Calculated properties

YIn<sub>2</sub>AlN<sub>4</sub> (I4/mmm, no. 139) (at 8 gigapascals) was studied in MACE-MPA-0+D3(BJ) (machine-learned potential), where its average volume per atom equals 11.8 A^3/atom.